compound & system & functional & remark & energy relative to the bulk rutile (P42/mnm) phase without strain [meV per cation] & energy of the equally strained crystal that it was cut from relative to the bulk rutile (P42/mnm) phase without strain [meV per cation] \\
\hline
freestanding (110)-oriented rutile TiO$_{2}$ (P42/mnm) film 4 cation layers thick & ε$_{xx}$ = ε$_{yy}$ = -2%, clean slab & PBEsol on r²SCAN+rVV10 geometries & not checked against measurements; these methods wrongly put other TiO2 phases below rutile & 169.4 & 44.0 \\